Computed values

With r2SCAN+U, we obtain for Ga4FeNaO8 in Pm a calculated least direct gap of 2.73 eV. Calculations on Cd7CoCr22S40 in Cm with HSE06 yield a calculated least direct gap of 1.45 eV. Calculations on Ni2O(SO4)2·9H2O in P1 with HSE06+D3 yield a calculated least direct gap of 3.13 eV and a density of 2.38 g/cm³. Calculations on Al4As2Se3 in Fdd2 with r2SCAN+rVV10 yield a calculated least direct gap of 1.92 eV. With r2SCAN+rVV10, we obtain for Sc2TeO6 in P-31c (non-spin-polarized) a calculated least direct gap of 3.67 eV. Calculations on Mg5Te4S in P21 with HSE06 yield a calculated least direct gap of 3.42 eV and a calculated band gap with spin-orbit coupling of 3.17 eV. With HSE06, we obtain for SnFr4Te4 in P-43m a calculated least direct gap of 2.12 eV. Calculations on La2Tc3O9 in C2/c with HSE06 yield a calculated least direct gap of 1.56 eV, a density of 6.52 g/cm³ and an energy above competing phases of 46 meV/atom. Calculations on TiSeF8 in P-1 with r2SCAN+rVV10 yield a calculated least direct gap of 5.11 eV. Calculations on Mg5SiSb2 in I-4m2 with HSE06 yield a calculated least direct gap of 1.34 eV. Calculations on LaMoO3 in Pnma with r2SCAN+U yield a calculated least direct gap of 3.00 eV. Calculations on (AsF3)(BF3) in P212121 with r2SCAN+rVV10 yield a calculated least direct gap of 6.90 eV.